NaFeAlH6 in P312 by r²SCAN -> energy to give off H2 0.28 eV per molecule, mass that the first step gives off as H2 3.60 %
GaRuO$_4$ in No. 18 by r²SCAN -> volume 10.2 Å³ per atom
Sc$_4$Mg$_3$Ag$_3$ in No. 65 by r²SCAN -> density 4.59 g/cm³, energy above competing phases 35 meV/atom, cohesive energy 3.13 eV/atom, states at Fermi level 0.76 per eV per atom
Zn2InO4 in P2/m by r²SCAN -> net magnetic moment 0.00 μB per atom
ScNbMoO$_7$ in No. 8 by r²SCAN -> volume 13.6 Å³ per atom
KPb$_4$B$_3$N$_6$ (310) in No. 229 by r²SCAN (remark: perhaps lowered by a distortion) -> surface energy 0.21 J/m²
Mn2CoZn in P4/mmm by r²SCAN -> density 7.48 g/cm³, energy above competing phases 37 meV/atom, cohesive energy 3.31 eV/atom, states at Fermi level 0.47 per eV per atom
ScIrSbTe$_5$ in No. 1 by r2SCAN+rVV10 -> theoretical band gap 0.00 eV